| compound | functional | remark | result |
|---|---|---|---|
| Cmc21 Si2N2O(010) on P63mc BeO(11-20) | r2SCAN+rVV10 with HSE06 band edges | - | VBM of Si₂N₂O relative to BeO 1.84 eV; CBM of Si₂N₂O relative to BeO -1.10 eV |
| HfO₂(111̄) (P2₁/c) on Ca₄Bi₂O(001) (I4/mmm) | r2SCAN+rVV10 with HSE06 band edges | - | VBM of HfO₂ relative to Ca₄Bi₂O -4.87 eV; CBM of HfO₂ relative to Ca₄Bi₂O -0.132 eV |
| LaNbO₄(110) (C2/c) on MgSb₂O₆(001) (P4₂/mnm) | r2SCAN+rVV10 with HSE06 band edges | - | VBM of LaNbO₄ relative to MgSb₂O₆ 0.138 eV; CBM of LaNbO₄ relative to MgSb₂O₆ 2.13 eV |
| AlSb(110) (F4̄3m) on Ca₄Sb₂O(001) (I4/mmm) | r2SCAN+rVV10 with HSE06 band edges | - | VBM of AlSb relative to Ca₄Sb₂O 0.0670 eV; CBM of AlSb relative to Ca₄Sb₂O 0.257 eV |
| ZnS(110) (F4̄3m) on MgTe₂O₅(001) (Pbcn) | r2SCAN+rVV10 with HSE06 band edges | - | VBM of ZnS relative to MgTe₂O₅ -0.454 eV; CBM of ZnS relative to MgTe₂O₅ -0.321 eV |
| LiCoO₂(0001) (R3̄m) on Si₂CN₄(100) (Aea2) | r2SCAN+rVV10 with HSE06 band edges | - | VBM of LiCoO₂ relative to Si₂CN₄ 1.66 eV; CBM of LiCoO₂ relative to Si₂CN₄ 0.149 eV |
| SrAgP(101̄2) (P6₃/mmc) on TiO₂(101) (P4₂/mnm) | r2SCAN+rVV10 with HSE06 band edges | - | VBM of SrAgP relative to TiO₂ 3.22 eV; CBM of SrAgP relative to TiO₂ 0.787 eV |
| Pnma Ca2Ge(100) on Fm-3m KBr(100) | r2SCAN+rVV10 with HSE06 band edges | - | VBM of Ca₂Ge relative to KBr 4.46 eV; CBM of Ca₂Ge relative to KBr -0.365 eV |
| SnTe(100) (Fm3̄m) on SrTiO₃(100) (Pm3̄m), lattice match 2 | r2SCAN+rVV10 with HSE06 band edges | - | VBM of SnTe relative to SrTiO₃ 2.29 eV; CBM of SnTe relative to SrTiO₃ -0.792 eV |
| Si₃Ge(112) (P4̄m2) [diamond structure (110)] on GdGaO₃(001) (Pnma) | r2SCAN+rVV10 with HSE06 band edges | 4f levels left out | VBM of Si₃Ge relative to GdGaO₃ 4.16 eV; CBM of Si₃Ge relative to GdGaO₃ -0.841 eV |
| Ag₂BaSnS₄(001) (I222) on InSb(110) (F4̄3m) | r2SCAN+rVV10 with HSE06 band edges | - | VBM of Ag₂BaSnS₄ relative to InSb -0.369 eV; CBM of Ag₂BaSnS₄ relative to InSb 0.863 eV |
| BN(110) (F4̄3m) on Tm₂O₃(110) (Ia3̄) | r2SCAN+rVV10 with HSE06 band edges | 4f levels left out | VBM of BN relative to Tm₂O₃ 1.21 eV; CBM of BN relative to Tm₂O₃ 1.36 eV |
| Ho₂O₂Se(011̄1) (P3̄m1) on CoSb₃(110) (Im3̄) | r2SCAN+rVV10 with HSE06 band edges | 4f levels left out | VBM of Ho₂O₂Se relative to CoSb₃ -1.12 eV; CBM of Ho₂O₂Se relative to CoSb₃ 1.05 eV |
| Fm-3m HfO2(110) on F-43m InAs(110), fit 2 | r2SCAN+rVV10 with HSE06 band edges | - | VBM of HfO₂ relative to InAs -3.15 eV; CBM of HfO₂ relative to InAs 1.99 eV |
| BeS(110) (F4̄3m) on CdSnAs₂(110) (I4̄2d) | r2SCAN+rVV10 with HSE06 band edges | - | VBM of BeS relative to CdSnAs₂ -2.08 eV; CBM of BeS relative to CdSnAs₂ 1.81 eV |
| GeTe(100) (Fm3̄m) on BaZnOS(010) (Cmcm) | r2SCAN+rVV10 with HSE06 band edges | - | VBM of GeTe relative to BaZnOS 2.04 eV; CBM of GeTe relative to BaZnOS -1.05 eV |
| BaI₂(101) (Pnma) on Al₂O₃(011̄2) (R3̄c) | r2SCAN+rVV10 with HSE06 band edges | - | VBM of BaI₂ relative to Al₂O₃ 1.65 eV; CBM of BaI₂ relative to Al₂O₃ -2.65 eV |
| Ca₃SiO(110) (Pnma) on ZnO(0001)A (P6₃mc) | r2SCAN+rVV10 with HSE06 band edges | - | VBM of Ca₃SiO relative to ZnO 2.65 eV; CBM of Ca₃SiO relative to ZnO 0.678 eV |
| BaCu₂S₂(100) (Pnma) on BaZrO₃(100) (Pm3̄m) | r2SCAN+rVV10 with HSE06 band edges | - | VBM of BaCu₂S₂ relative to BaZrO₃ 1.68 eV; CBM of BaCu₂S₂ relative to BaZrO₃ -0.962 eV |
| Cmcm BaPdS2(110) on P42/nmc ZrO2(101) | r2SCAN+rVV10 with HSE06 band edges | - | VBM of BaPdS₂ relative to ZrO₂ 3.04 eV; CBM of BaPdS₂ relative to ZrO₂ -1.45 eV |
| PdS₂(001) (Pbca) on GaAs(110) (F4̄3m), lattice match 2 | r2SCAN+rVV10 with HSE06 band edges | - | VBM of PdS₂ relative to GaAs -0.0883 eV; CBM of PdS₂ relative to GaAs -0.488 eV |
| MgH₂(101) (P4₂/mnm) on La₂Si₂O₇(001) (P2₁/c) | r2SCAN+rVV10 with HSE06 band edges | - | VBM of MgH₂ relative to La₂Si₂O₇ 1.55 eV; CBM of MgH₂ relative to La₂Si₂O₇ -0.514 eV |
| OsAs₂(010) (Pnnm) on YTaO₄(001) (P2/c) | r2SCAN+rVV10 with HSE06 band edges | - | VBM of OsAs₂ relative to YTaO₄ 3.26 eV; CBM of OsAs₂ relative to YTaO₄ -1.12 eV |
| ScNiSb(100) (F4̄3m) on BaMg₂P₂(101̄1) (P3̄m1) | r2SCAN+rVV10 with HSE06 band edges | - | VBM of ScNiSb relative to BaMg₂P₂ 1.34 eV; CBM of ScNiSb relative to BaMg₂P₂ -0.0605 eV |
| Ia-3d Y3Al5O12(110) on I4/mmm Bi2O2Te(103) | r2SCAN+rVV10 with HSE06 band edges | - | VBM of Y₃Al₅O₁₂ relative to Bi₂O₂Te -2.82 eV; CBM of Y₃Al₅O₁₂ relative to Bi₂O₂Te 3.22 eV |
| Pnma NaMgF3(001) on Ima2 Ca2Ga2O5(010) | r2SCAN+rVV10 with HSE06 band edges | - | VBM of NaMgF₃ relative to Ca₂Ga₂O₅ -3.73 eV; CBM of NaMgF₃ relative to Ca₂Ga₂O₅ 1.87 eV |
| Ca₄As₂O(001) (I4/mmm) on SiO₂(011̄1) (P3₂21) | r2SCAN+rVV10 with HSE06 band edges | - | VBM of Ca₄As₂O relative to SiO₂ 4.98 eV |
| MgS(100) (Fm3̄m) on Cs₂Se₃(010) (Cmc2₁) | r2SCAN+rVV10 with HSE06 band edges | - | VBM of MgS relative to Cs₂Se₃ -0.587 eV; CBM of MgS relative to Cs₂Se₃ 1.61 eV |
| ZnTiO₃(101̄4) (R3̄) on Cs₂PtCl₆(110) (Fm3̄m) | r2SCAN+rVV10 with HSE06 band edges | - | VBM of ZnTiO₃ relative to Cs₂PtCl₆ -0.231 eV; CBM of ZnTiO₃ relative to Cs₂PtCl₆ 1.38 eV |
| As₂Te₃(001) (C2/m) on Ba₂PCl(011̄2) (R3̄m), lattice match 2 | r2SCAN+rVV10 with HSE06 band edges | - | VBM of As₂Te₃ relative to Ba₂PCl -0.105 eV; CBM of As₂Te₃ relative to Ba₂PCl -1.26 eV |
| P-1 In4Sn3O12(001) on P63/mmc InSe(0001) | r2SCAN+rVV10 with HSE06 band edges | - | VBM of In₄Sn₃O₁₂ relative to InSe -2.09 eV; CBM of In₄Sn₃O₁₂ relative to InSe -0.435 eV |
| Ba₂ZrO₄(001) (I4/mmm) on Ca₂Ge(100) (Pnma) | r2SCAN+rVV10 with HSE06 band edges | - | VBM of Ba₂ZrO₄ relative to Ca₂Ge -3.89 eV; CBM of Ba₂ZrO₄ relative to Ca₂Ge 0.0243 eV |